## Ni<sub>2</sub>GaBi (space group Pmn2<sub>1</sub>)
PBE results
density of electronic states g(E) within roughly 0.2 eV on either side of the Fermi level: 0.589 states/eV per atom

## ZrMo<sub>3</sub>C<sub>2</sub>N<sub>2</sub> (space group P-3m1)
LDA results
density of electronic states g(E) within roughly 0.2 eV on either side of the Fermi level: 0.387 states/eV per atom

## NaCl-type VH
PBEsol results
density of electronic states g(E) within roughly 0.2 eV on either side of the Fermi level: 0.771 states/eV per atom
⟨v<sub>F</sub>⟩: 3.117 10⁵ m/s

## PdPb<sub>2</sub> (space group I4/mcm), under biaxial strain of -0.5% in the (001) plane
r2SCAN results
density of electronic states g(E) within roughly 0.2 eV on either side of the Fermi level: 0.483 states/eV per atom
energy difference ΔE with respect to the unstrained lattice: 0.470 meV per atom
mean in-plane stress (negative in compression): -0.586 GPa